With r2SCAN meta-GGA, we obtain for a N substitutional on O (N_O) in bixbyite In2O3 (net charge -1 e) a distance between N and its nearest In neighbour of 2.10 Å, a k_stretch(N–In) for the nearest In of 10.1 eV/Å², a N–In distance (2nd to 3rd nearest In atoms) of 2.14 Å, a bond-stretching force constant between nitrogen and each of its 2nd to 3rd closest indium atoms of 7.9 eV/Å², a d(N–In) for the 4th nearest In atom of 2.17 Å and a bond-stretching force constant k between N and its 4th closest In atom of 7.0 eV/Å².